DFT results

With r2SCAN0, we obtain for HfMoO₄ (Cmmm) a formation energy per atom of -2.92 eV per atom.